First-principles data

- a-InSnOx (In:Sn = 61:39): r2SCAN (remark: a learned potential made the glass) static dielectric constant ε_0 15.764
- a-Ta0.47Lu0.27Hf0.26O2.1: r2SCAN+rVV10 (remark: a learned potential made the glass) average Born effective charge of Hf 5.06 e, average Born effective charge of Lu 3.92 e, average Born effective charge of O -2.42 e, average Born effective charge of Ta 5.73 e
- a-Ta0.59Ba0.23Si0.18O2.06: r2SCAN (remark: a learned potential made the glass) static dielectric constant ε_0 14.459
- amorphous Mo72Ni28: r2SCAN (remark: a learned potential made the glass; not converged) 300 K thermopower 1.8 μV/K
- a-Se0.42Ge0.3Te0.18P0.1: r2SCAN+rVV10 (remark: a learned potential made the glass) dielectric constant (electronic part) 9.43, static dielectric constant ε_0 16.0
- amorphous Si79Al21 oxynitride with 32% N: r2SCAN+rVV10 (remark: a learned potential made the glass) constant-volume specific heat (harmonic approximation, 500 K) 0.974 J g⁻¹ K⁻¹, constant-volume specific heat (harmonic approximation, 600 K) 1.04 J g⁻¹ K⁻¹
- a-S0.63Ge0.23Ga0.14: HSE06 (remark: a learned potential made the glass) computed band gap (tail states excluded) 2.922 eV
- a-Ge0.46Se0.27Si0.17Te0.1: r2SCAN+rVV10 (remark: a learned potential made the glass) density ρ 4.56 g/cm³
- a-Si0.71Ca0.29O1.71: r2SCAN+rVV10 (remark: a learned potential made the glass) constant-volume specific heat (harmonic approximation, 100 K) 0.287 J g⁻¹ K⁻¹, constant-volume specific heat (harmonic approximation, 150 K) 0.437 J g⁻¹ K⁻¹, constant-volume specific heat (harmonic approximation, 200 K) 0.558 J g⁻¹ K⁻¹, constant-volume specific heat (harmonic approximation, 250 K) 0.655 J g⁻¹ K⁻¹, constant-volume specific heat (harmonic approximation, 300 K) 0.734 J g⁻¹ K⁻¹, constant-volume specific heat (harmonic approximation, 400 K) 0.852 J g⁻¹ K⁻¹
- a-O-Si (33.3 at.% Si, balance O), scandium incorporated on the silicon site (Sc_Si), arithmetic mean over sites: HSE06 (remark: this method failed its lab check; a learned potential made the glass; HSE06 spreads holes too much in silica) (-1/0) level relative to the valence band maximum 2.03 eV, (-1/0) level's depth below the conduction band minimum 5.46 eV
- amorphous C55Si20N18H7 at 2.419 g/cm³: r2SCAN+rVV10 (remark: a learned potential made the glass) elastic modulus 200.791 GPa, mean coordination number 3.288, mean bond length ⟨d⟩ 1.620 Å, ΔE_f 0.025 eV per atom, hydrostatic pressure 1.138 GPa
- amorphous Sb60S40: r2SCAN with HSE06's shift (remark: a learned potential made the glass) refractive index at 1550 nm 4.205